DFT results

compound  case  method  remark  result
gas-phase electron-impact dissociative ionization e + Co(CO)(NO)(OH2) → Co(NO)(OH2)⁺ + CO + 2e  -  PBE0-D3(BJ)//ωB97X-D3(BJ)  not checked against measurements; a ground state's spin is unsure  thermochemical threshold energy at 0 K 7.81 eV
Si(100)-2×1:H, with a single H on every dimer atom  reaction [C4H9O3P]H* + MoCl5 → [C4H9O3P]MoCl4* + HCl at a full inhibitor layer of butylphosphonic acid (bound by BuPO3H2 + H* → PC4H10O3* + H2; 5.1 per nm²), slab cell with a surface area of 1.18 nm²  rev-vdW-DF2//r²SCAN+rVV10  not checked against measurements; a chelated product may be lower; the separated products may be too high  reaction energy (from the separated reactants to the separated products) 1.87 eV